Calculated properties

[r2SCAN+rVV10//rev-vdW-DF2] SiH3SiH2 adsorbed on Ru(0001) precovered with 3.1 Me-amd per nm², 1.59 nm² cell, Me-amd: N,N'-dimethylacetamidinate (remark: the same calculation in rev-vdW-DF2 missed its lab check on clean surfaces; an adsorbate has partly split; an adsorbed state may be short-lived; the clean surface's cell may differ in width): weakening of adsorption relative to the clean surface (positive if weaker) = 1.47 eV
[rev-vdW-DF2] SiI3OCH3* → CH3O* + SiI3* on the Si-terminated HfSi(210) surface (b < c < a) (remark: not checked against measurements; an adsorbate has partly split): surface reaction energy ΔE, each adsorbate in its own cell = -0.63 eV
[DD-PBE0 on r2SCAN geometries] La atom inserted into amorphous In2O3, charge +3, Fermi level at mid-gap, mean over cells' lowest sites (remark: not checked against measurements; a learned potential made the glass): formation energy with μ_La set to the energy of an isolated La atom = -12.94 eV
[r2SCAN on r2SCAN+rVV10 geometries] hydroxyl-covered monoclinic HfO2(-111) with OH densities of 2.3 nm⁻² (terminal) and 2.3 nm⁻² (bridging), surface O atom (bonded to 3 Hf, and to Mo of the adsorbate; 1.6 Å below the adsorbate-free surface's top heavy atom) beside the adsorbed product of the step O-H* + O-MoO2Cl* → (O)2MoO2* + HCl (earlier: MoO2Cl2 binds at O-H and loses Cl as HCl), coverage 0.76 per nm² (remark: the product may have lower forms): initial-state Bader charge of O (no core hole) = -1.34 e, Q_Bader of O (final state, incl. core-hole charge) = -0.82 e
[r²SCAN] near-interface O_i at the GaN(0001)/Al2O3 interface, 5.1 Å into the amorphous Al2O3 from interface 2, the N face, (000-1), of GaN against Al2O3, bonded to 2 Al + 1 O at charge 0, bonded to 3 Al at charge -2 (remark: one site in one model; the same calculation in HSE06 missed its lab check): ε(0/-2) − E_VBM, GaN = 0.55 eV
[r2SCAN ΔSCF on HSE06 geometries] Al2O3/In0.5Ga0.5As(001) stack (As-terminated substrate), As atom (bonded to 1 H at 1.52 Å, 1 Ga at 2.45 Å and 2 In at 2.60 to 2.61 Å; bonded to the added H; 9.4 Å into the In0.5Ga0.5As from the other interface) at As on Ga's site with added H (charge +1; 8.8 Å into the In0.5Ga0.5As from the interface) in a stack (remark: atoms' shifts narrowly missed their lab check; one small model of the interface; the alloy is an ordered stand-in): As 3d binding energy shift with respect to the same atom without the defect = 0.08 eV
[ωB97M-V/C-PCM//B3LYP-D4] the aqueous cleavage of the Ge-O bond of Ge(OH)3-OSiH3 (a cluster model of SiGe's oxide) by OH⁻, 6 further explicit waters, etchant at 1 mol/L, associative path (remark: this method missed its lab check; in ωB97M-V/SMD it lies below a neighboring minimum, so is no barrier from that side): free energy of the hydrogen-transfer transition state TS2 with respect to the isolated reactants at 25 °C = -2.4 kJ/mol
[PBEsol] intergranular diffusion of H along the Σ13 (431)[-111] symmetric tilt grain boundary of bcc Mo (remark: the same calculation in r2SCAN missed its lab check): activation energy Q for diffusion parallel to [-111], incl. any defect formation = 0.24 eV, activation energy Q for diffusion parallel to [2-57], incl. any defect formation = 0.87 eV, change in diffusion activation energy from bulk to boundary (direction of lowest activation energy) = 0.08 eV, Q_gb − Q_v + E_seg (minimum over directions, E_seg < 0 for segregation) = -0.74 eV
[ωB97M-V//r2SCAN+rVV10] fluorinated α-Al2O3(0001), θ(F) = 10.2 nm⁻², ligand transfer F* + Al(C2H5)3 → C2H5* + AlF(C2H5)2, which hands C2H5 to a top Al atom (originally bonded to 2 O and 2 F), 1.37 nm² cell (remark: not checked against measurements; the starting site has a lower form): reactant adsorption energy before reaction (negative means binding) = -1.52 eV, ΔE_r from isolated reactants to desorbed products = -0.55 eV, reaction energy to the adsorbed products, referenced to the separated reactants, excluding desorption = -1.78 eV, energy change on desorption of the gaseous product = 1.23 eV
[HSE06 ΔSCF on r2SCAN geometries] amorphous indium-gallium oxide (1:2 In:Ga), Ga atom (with a share of the trapped electrons; neighbours O at 1.89, 1.95 and 2.01 Å; nearest metal In at 2.78 Å; 1.53 Å from the defect) at an O vacancy (charge 0; the missing O was bonded to 3 Ga; nearest metals Ga at 1.5 Å, In at 2.2 Å, Ga at 2.8 Å, Ga at 2.9 Å and Ga at 3.4 Å) (remark: not checked against measurements; a learned potential made the glass): ΔBE(Ga 2p) relative to the Ga mean in the defect-free film = -0.68 eV
[r2SCAN+rVV10] Cl-covered Ge(110), neutral As atom on Ge's site, 1.36 nm² cell (remark: this method missed its lab check; includes the strain of a crowded layer): segregation energy from the sixth atomic layer to the top atomic layer, negative if favourable = -0.20 eV, E_seg(6→2), negative = favourable = -0.06 eV, ΔE(6→4), negative when favorable = -0.05 eV, E_seg, sixth layer → top layer, with the top-site Cl released as ½ Cl2 gas (negative = favourable) = -0.14 eV
[transition-state theory on HSE06-D3(BJ)//r2SCAN+rVV10] unpassivated, adsorbate-free Si(001) surface, 2×1, reaction GeH3CH3(g) → GeH2CH3* + H* (dissociative adsorption) at neighbouring atoms of two dimers in one row (bare Si and bare Si), 2.36 nm² cell (remark: r2SCAN+rVV10 missed its lab check on barriers): base-10 logarithm of the rate constant (s⁻¹) at 800 °C, with the adsorbed state as the initial state = 9.9